Calculated properties

rVV10 run on Hf1 S3 Sn1 Te1 [P3m1], P replacing S (P(S)) (site 1 of 3), substituted fraction x = 1/12 finished: average DOS within approximately ±0.4 eV of the Fermi level = 0.355 states/eV per atom
DFT-HSE06 run on Np1 O1 S1 [P4/nmm] (remark: doubtful) finished: average DOS within approximately ±0.4 eV of the Fermi level = 0.569 states/eV per atom, spin polarization near the Fermi level = 99.90 %
DFT-r2SCAN run on Hf-Ti-Al compound Hf₁₂TiAl₃ [P4/mmm], neutral Ar in an interstitial position (Arᵢ), 32 atoms/cell finished: average DOS within approximately ±0.4 eV of the Fermi level = 0.885 states/eV per atom
HISS run on yttrium gallium nitride (Y₇Ga₃N₂) [P2/m], In replacing Ga (In(Ga)) (12-fold site), substituted fraction x = 1/6 finished: average DOS within approximately ±0.4 eV of the Fermi level = 0.284 states/eV per atom
DFT (LDA) run on chromium iron germanide (CrFe₈Ge₃) [C2], dopants far apart finished: average DOS within approximately ±0.4 eV of the Fermi level = 1.245 states/eV per atom, spin polarization near the Fermi level = -15.29 %, cell spin magnetic moment = 28.14 μ_B, largest single-site spin moment (m_max) = 1.863 μ_B
HSE03+SOC run on Sr-Pt-Al compound SrPtAl₆ [P4/mmm] finished: average DOS within approximately ±0.4 eV of the Fermi level = 0.263 states/eV per atom
DFT-HSE06 run on magnesium cobalt phosphide (MgCo₆P₄) [P6̄m2] finished: average DOS within approximately ±0.4 eV of the Fermi level = 0.315 states/eV per atom
DFT (LDA) run on As3 Ca2 Cu4 Ge1 [C222], Pb replacing As (Pb(As)) (4-fold site), substituted fraction x = 1/9 finished: average DOS within approximately ±0.4 eV of the Fermi level = 0.274 states/eV per atom
optB88-vdW run on lutetium palladium silicide (LuPd₂Si₂) [I4/mmm], neutral Si vacancy (V(Si)), 25 atoms/cell finished: average DOS within approximately ±0.4 eV of the Fermi level = 0.502 states/eV per atom
DFT-HSE06 run on Y5ScSb6 [C2/m], neutral Sb interstitial, 36-atom cell finished: average DOS within approximately ±0.4 eV of the Fermi level = 0.161 states/eV per atom
vdW-DF-cx run on CaScGa [P4/nmm] finished: average DOS within approximately ±0.4 eV of the Fermi level = 0.686 states/eV per atom
vdW-DF3-opt2 run on Al3 As1 N2 [P6₃mc], Zn replacing Al (Zn(Al)) (next to 4 N), substituted fraction x = 1/24 finished: average DOS within approximately ±0.4 eV of the Fermi level = 0.090 states/eV per atom
DFT (LDA) run on Ir-Ni compound Ir₄Ni₅ [I4/mmm], neutral Ir vacancy (V(Ir)), 27 atoms/cell finished: average DOS within approximately ±0.4 eV of the Fermi level = 1.574 states/eV per atom
DFT-PBEsol run on Zr6RuIn [R-3] finished: average DOS within approximately ±0.4 eV of the Fermi level = 1.007 states/eV per atom
DFT-HSE06 run on Hf4GaAsN2 [P-6m2], neutral Ga-on-Hf antisite (site 2 of 2), 32-atom cell finished: average DOS within approximately ±0.4 eV of the Fermi level = 0.274 states/eV per atom
HSE12 run on molybdenum phosphide (MoP) [P3m1], Sb replacing Mo (Sb(Mo)), substituted fraction x = 1/18 finished: average DOS within approximately ±0.4 eV of the Fermi level = 0.284 states/eV per atom
DFT-PBEsol run on CuInGa4O8 [F-43m], neutral O vacancy (next to 1 Cu and 3 Ga), 28-atom cell finished: average DOS within approximately ±0.4 eV of the Fermi level = 0.191 states/eV per atom, cell spin magnetic moment = 0.000 μ_B, largest single-site spin moment (m_max) = 0.000 μ_B
DFT-HSE06 run on strontium copper oxide (SrCuO₂) [Cmcm], S replacing O (S(O)) (3-fold site), substituted fraction x = 1/16 finished: average DOS within approximately ±0.4 eV of the Fermi level = 0.107 states/eV per atom
DFT-PBEsol run on As3 Se1 Te4 Y8 [R3̄m], neutral Te vacancy (V(Te)) (site 2 of 2), 32 atoms/cell finished: average DOS within approximately ±0.4 eV of the Fermi level = 0.413 states/eV per atom
DFT-r2SCAN run on P1 Se2 Sr4 [P2₁/m] finished: average DOS within approximately ±0.4 eV of the Fermi level = 0.414 states/eV per atom
HISS run on C3 Mo4 Si1 [Pmm2] finished: average DOS within approximately ±0.4 eV of the Fermi level = 0.248 states/eV per atom
DFT-PBEsol run on La5Ga2 [C2/c], Cd substituting for Ga, 1 in 8 finished: average DOS within approximately ±0.4 eV of the Fermi level = 1.182 states/eV per atom
OFR2 run on rutile-type IrO₂, Ru replacing Ir (Ru(Ir)), substituted fraction x = 1/8 finished: average DOS within approximately ±0.4 eV of the Fermi level = 0.477 states/eV per atom
DFT-r2SCAN run on calcium antimonide (CaSb₃) [C2/m], neutral interstitial Sb (Sbᵢ), 32 atoms/cell finished: average DOS within approximately ±0.4 eV of the Fermi level = 0.263 states/eV per atom
DFT-PBEsol run on barium yttrium zirconium oxide (Ba₂YZrO₆) [C2/m] finished: average DOS within approximately ±0.4 eV of the Fermi level = 0.930 states/eV per atom
DFT-HSE06 run on W-Al compound WAl₃ [Pmm2], neutral Al vacancy (V(Al)) (site 2 of 3), 32 atoms/cell finished: average DOS within approximately ±0.4 eV of the Fermi level = 0.257 states/eV per atom
DFT (LDA) run on Ir6 Se1 Te15 [P1̄], dopants far apart finished: average DOS within approximately ±0.4 eV of the Fermi level = 0.336 states/eV per atom
DFT-PBEsol run on Y-Pd-Al compound YPd₂Al [P6₃/mmc], neutral antisite Y on the Pd sublattice (Y(Pd)), 32 atoms/cell finished: average DOS within approximately ±0.4 eV of the Fermi level = 0.557 states/eV per atom
r2SCAN+rVV10 run on Mg-Cr-Pd compound MgCrPd₆ [Pmmm] finished: average DOS within approximately ±0.4 eV of the Fermi level = 0.914 states/eV per atom, largest single-site spin moment (m_max) = 3.470 μ_B
DFT-r2SCAN run on Ge1 Ru2 Si1 [Fm3̄m], Fe replacing Ru (Fe(Ru)), substituted fraction x = 1/16 finished: average DOS within approximately ±0.4 eV of the Fermi level = 0.184 states/eV per atom
MS-B86bl run on niobium cobalt carbide (NbCoC₂) [P4/mmm] finished: average DOS within approximately ±0.4 eV of the Fermi level = 0.403 states/eV per atom, enthalpy of mixing ΔH_mix from the Fm3̄m end members NbC and CoC = 146.2 meV per atom
DFT-PBEsol run on Al2 Ir2 Mn2 Ta1 V1 [P4̄m2], neutral antisite Mn on the vanadium sublattice (Mn(V)), 32 atoms/cell finished: average DOS within approximately ±0.4 eV of the Fermi level = 0.328 states/eV per atom, spin polarization near the Fermi level = 19.01 %, cell spin magnetic moment = 1.909 μ_B, largest single-site spin moment (m_max) = 2.546 μ_B